Computed values

1. C17H18FeO (space group P1): r²SCAN+rVV10 H–C nearest-neighbor distance 1.08 Å, C–O nearest-neighbor distance 1.22 Å, d_NN(C–C) 1.34 Å, Fe–C nearest-neighbor distance 2.02 Å
2. RbBiGeO4 (space group P21/m): r²SCAN Ge–O nearest-neighbor distance 1.73 Å, Bi–O nearest-neighbor distance 2.16 Å, Rb–O nearest-neighbor distance 2.81 Å
3. paracostibite CoSbS: r²SCAN Co–S nearest-neighbor distance 2.29 Å, Co–Sb nearest-neighbor distance 2.50 Å
4. monoclinic SnVBr₄ (space group No. 10): r²SCAN+U+rVV10 V–Br nearest-neighbor distance 2.68 Å, Sn–Br nearest-neighbor distance 2.96 Å
5. tetragonal Ba₂Pt₄ZnSb₃ (space group No. 115): r²SCAN Pt–Sb nearest-neighbor distance 2.66 Å, Pt–Zn nearest-neighbor distance 2.66 Å, Ba–Zn nearest-neighbor distance 3.51 Å
6. tetragonal Li₃PuO₄ (space group No. 139): r²SCAN Pu–O nearest-neighbor distance 1.96 Å, Li–O nearest-neighbor distance 2.07 Å
7. tetragonal Ba₂Zn₃SnGe₄ (space group No. 115): r²SCAN Zn–Ge nearest-neighbor distance 2.59 Å, Sn–Ge nearest-neighbor distance 2.76 Å, Ba–Ge nearest-neighbor distance 3.44 Å
8. monoclinic LaGaSe₂ (space group No. 11): r²SCAN+rVV10 Ga–Se nearest-neighbor distance 2.52 Å, La–Se nearest-neighbor distance 3.06 Å
9. orthorhombic LiPd₃Al (space group No. 63): r²SCAN Li–Pd nearest-neighbor distance 2.52 Å, Pd–Al nearest-neighbor distance 2.53 Å
10. monoclinic CH₄MoN₂O₄ (space group No. 13): r²SCAN+rVV10 N–H nearest-neighbor distance 1.01 Å, C–O nearest-neighbor distance 1.28 Å, Mo–O nearest-neighbor distance 1.71 Å
11. hexagonal La₂Mg₁₂Ag₇ (space group No. 174): r²SCAN Mg–Ag nearest-neighbor distance 2.71 Å, La–Ag nearest-neighbor distance 3.35 Å
12. YNi2Pt3 (space group P6/mmm): r²SCAN Ni–Pt nearest-neighbor distance 2.53 Å, Y–Ni nearest-neighbor distance 3.04 Å
13. Ti3Te2 (space group I4/mmm): r²SCAN+rVV10 Ti–Te nearest-neighbor distance 2.81 Å
14. tetragonal YCoSiN (space group No. 129): r²SCAN Si–N nearest-neighbor distance 1.76 Å, Co–Si nearest-neighbor distance 2.20 Å, Y–N nearest-neighbor distance 2.30 Å
15. rhombohedral Zr₂Ti₃Cu₂ (space group No. 160): r²SCAN Ti–Cu nearest-neighbor distance 2.47 Å, Zr–Cu nearest-neighbor distance 2.77 Å
16. monoclinic La₂Co₂Ge₂N (space group No. 12): r²SCAN Co–N nearest-neighbor distance 1.82 Å, Co–Ge nearest-neighbor distance 2.38 Å, La–N nearest-neighbor distance 2.65 Å
17. orthorhombic ZrTaIr₂ (space group No. 51): r²SCAN Ta–Ir nearest-neighbor distance 2.74 Å, Zr–Ir nearest-neighbor distance 2.81 Å
18. La6Co2Au (space group Immm): r²SCAN La–Co nearest-neighbor distance 2.55 Å, La–Au nearest-neighbor distance 3.03 Å
19. La4MgMn3O12 (space group P-1): r²SCAN+U Mn–O nearest-neighbor distance 1.91 Å, Mg–O nearest-neighbor distance 2.05 Å, La–O nearest-neighbor distance 2.42 Å
20. triclinic Rb₄(O₂)₃ (space group No. 1): r²SCAN d_NN(O–O) 1.37 Å, Rb–O nearest-neighbor distance 2.76 Å
21. trigonal NaLiPuCl₆ (space group No. 163): r²SCAN+U Li–Cl nearest-neighbor distance 2.58 Å, Pu–Cl nearest-neighbor distance 2.61 Å, Na–Cl nearest-neighbor distance 2.84 Å
22. monoclinic C₂H₃MnN₉O (space group No. 14): r²SCAN+rVV10 O–H nearest-neighbor distance 0.99 Å, N–H nearest-neighbor distance 1.03 Å, d_NN(N–N) 1.29 Å, C–N nearest-neighbor distance 1.33 Å, Mn–O nearest-neighbor distance 2.17 Å
23. monoclinic Ba₂NpAmO₆ (space group No. 12): r²SCAN+U Np–O nearest-neighbor distance 2.13 Å, Am–O nearest-neighbor distance 2.25 Å, Ba–O nearest-neighbor distance 2.67 Å
24. monoclinic Na₂Pu₂O₇ (space group No. 12): r²SCAN+U Pu–O nearest-neighbor distance 1.82 Å, Na–O nearest-neighbor distance 2.28 Å
25. orthorhombic Ba₆Au₅As (space group No. 71): r²SCAN Ba–As nearest-neighbor distance 3.41 Å, Ba–Au nearest-neighbor distance 3.42 Å
26. orthorhombic Ca₄AlSn₈ (space group No. 25): r²SCAN Al–Sn nearest-neighbor distance 2.63 Å, d_NN(Sn–Sn) 2.92 Å, Ca–Sn nearest-neighbor distance 3.22 Å
27. tetragonal TiW₂B₂ (space group No. 127): r²SCAN d_NN(B–B) 1.89 Å, W–B nearest-neighbor distance 2.37 Å, Ti–B nearest-neighbor distance 2.41 Å
28. orthorhombic YGa₂Sn₂ (space group No. 63): r²SCAN d_NN(Ga–Ga) 2.63 Å, Ga–Sn nearest-neighbor distance 2.96 Å, Y–Ga nearest-neighbor distance 3.08 Å, d_NN(Sn–Sn) 3.27 Å
29. C8H6Br2N2S (space group Pca21): r²SCAN+rVV10 C–H nearest-neighbor distance 1.08 Å, C–N nearest-neighbor distance 1.31 Å, C–S nearest-neighbor distance 1.70 Å, C–Br nearest-neighbor distance 1.98 Å
30. SnGeF6 (space group C2/c): r²SCAN Ge–F nearest-neighbor distance 1.77 Å, Sn–F nearest-neighbor distance 2.23 Å
31. tetragonal Mg₂TiRh₄Sn (space group No. 123): r²SCAN Mg–Rh nearest-neighbor distance 2.66 Å, Ti–Rh nearest-neighbor distance 2.66 Å, Rh–Sn nearest-neighbor distance 2.72 Å
32. monoclinic Pb₂ZnTeO₆ (space group No. 12): r²SCAN Te–O nearest-neighbor distance 1.93 Å, Zn–O nearest-neighbor distance 2.08 Å, Pb–O nearest-neighbor distance 2.61 Å